Compound; System; Theory; Remark; Activation energy Ea measured from the adsorbed state [eV]; ΔE‡ relative to separated reactants [eV]; Backward activation energy from the adsorbed product complex [eV]; Overall barrier Eb (biggest climb from any state to a downstream state, up to and including desorption) [eV]
α-cristobalite SiO2(101) with a single-silanol surface concentration of 4.9 × 10¹⁴ cm⁻²; reaction O-H* + SiH3Cl → O-SiH3* + HCl (first ligand exchange), cell area 1.63 nm²; HSE06-D3(BJ)//r²SCAN+rVV10; r2SCAN+rVV10 missed its lab check on barriers; 0.82; 0.37; 0.75; 0.82